Mg2SiO4 [Cmc21, no. 36], substitutional hydrogen impurity at the oxygen site (site 1 of 4), 1 out of 24
functional: LDA
total magnetic moment per cell: 1 μB
maximum local spin moment: 0.213 μB

Mn3B2 [P4/mbm, no. 127], (101) surface, 3.8 Å thick film
functional: GGA-PBEsol
remark: doubtful
magnetic moment per atom: 0.74 Bohr magnetons per atom

Pt4CuGa [C2/m], (100) surface, 11.0 Å film
functional: HISS
theoretical energy gap: 0.00 eV

NbTaN [P-3m1, no. 164], neutral interstitial hydrogen, 24-atom cell, μi = μi(pure element)
functional: GGA-PBEsol
E_form: -0.01 eV